Calculated properties

Within r²SCAN, Mn substituting for Al at the (112) antiphase boundary in NiAl (nickel monoaluminide) (Pm-3m) (one half-crystal displaced by 1/2[11-1] relative to the other) (remark: this method probably overstates the magnetism) is found to have a μ(Mn) at the nearest site to the fault plane of 3.63 μ_B and a magnetic moment of the manganese atom at a site remote from the fault plane of 3.66 μ_B. The solute Mn on the (0001) surface of Ru (P63/mmc) (unreconstructed, with the B step (close-packed, with a triangular microfacet), on the vicinal (01-19) surface with terraces 10.5 Å wide on average, between A and B steps in turn, one Mn per 8.1 Å of step, with Mn in place of a step-edge Ru atom) was studied in RPBE on rescaled PBEsol geometries, where its μ(Mn) equals 3.5 μ_B. The Mn_Cu-O_i pair in Cu (copper) (Fm-3m) (cell with 108 lattice sites, defect–defect distance 4.07 Å, 1 bridging host atom, O 6-fold coordinated to Cu) was studied in r²SCAN, where its μ(Mn) equals 3.92 μ_B and its μ(O) equals 0.00 μ_B. Interstitial Mn diffusion in ZrC (zirconium carbide) (Fm-3m) was studied in RPBE on r2SCAN geometries, where its local magnetic moment on Mn in the transition state equals 0.44 μ_B. A Mn interstitial defect (Mn_i) in AlCTa2 (P63/mmc) was studied in PBEsol on r2SCAN geometries, where its μ(Mn) equals 1.47 μ_B. Mn diffusion by exchange with a vacancy in CNTi2 (I41/amd) (alloy with ordered site occupancy, diffusing atom at a Ti lattice site, forming a pair with a missing Ti atom) was studied in PBEsol on r2SCAN geometries, where its local magnetic moment on Mn in the transition state equals 1.46 μ_B.